DFT results

| Formula | Space group | System | Theory | Result |
|---|---|---|---|---|
| NaKRbAs | P6<sub>3</sub>mc, no. 186 | - | DFT-HSE06 | calculated smallest direct gap 0.658 eV; hole eff. mass (directional harmonic avg.) 0.839 m_e |
| octahydridosilsesquioxane (Si<sub>2</sub>O<sub>3</sub>H<sub>2</sub>) | - | - | GW (G₀W₀@PBEsol) | calculated smallest direct gap 9.185 eV; median energy of optical transitions 14.75 eV |
| Zn<sub>4</sub>Cd<sub>2</sub>MgTe<sub>7</sub> | R3m, no. 160 | +1.5% (0001) biaxial strain, out-of-plane dimension fixed | DFT-r2SCAN | calculated smallest direct gap 1.288 eV |
| SnCd<sub>2</sub>Cu<sub>4</sub>SiS<sub>2</sub>Se<sub>6</sub> | Cm, no. 8 | - | MS2 | calculated smallest direct gap 0.336 eV |